DFT results

a free-standing (100) film of 6 cation layers cut from monoclinic (P21/c) ZrO2, 1×2 cell, bare by r2SCAN+rVV10 (remark: not checked against measurements) => mean metal–ligand bond distance ⟨d⟩ in metal layer 1 numbered from the surface and averaged over the two faces 2.086 Å, mean metal–ligand bond distance ⟨d⟩ in metal layer 2 numbered from the surface and averaged over the two faces 2.139 Å, mean metal–ligand bond distance ⟨d⟩ in metal layer 3 numbered from the surface and averaged over the two faces 2.143 Å
slab model of the orthorhombic Pca21 HfO₂ (011) surface (free-standing, 8 cation layers), polar direction c, 37 Å² surface cell with 1 H⁺ attached to the negative face and 1 Cl⁻ to the positive face by r2SCAN+rVV10 (remark: not checked against measurements) => average nearest-neighbour bond length in cation plane 1 starting from the polarisation's positive face 2.121 Å, average nearest-neighbour bond length in cation plane 2 starting from the polarisation's positive face 2.126 Å, average nearest-neighbour bond length in cation plane 3 starting from the polarisation's positive face 2.134 Å, average nearest-neighbour bond length in cation plane 4 starting from the polarisation's positive face 2.131 Å, average nearest-neighbour bond length in cation plane 5 starting from the polarisation's positive face 2.131 Å, average nearest-neighbour bond length in cation plane 6 starting from the polarisation's positive face 2.129 Å